Computed values

## IrCuAl2 in P4/mmm
GGA-PBEsol results
compression modulus: 181 GPa

## Al
CHGNet 0.3.0 (machine-learned potential) results
compression modulus: 51 GPa
experiment: bulk modulus = 75 GPa (adiabatic)

## spinel CdCr2S4 in Fd-3m
GGA-PBEsol results
compression modulus: 92 GPa

## K2TaSbO6 in P4/mmm
MACE-MPA-0 (machine-learned potential) results
compression modulus: 157 GPa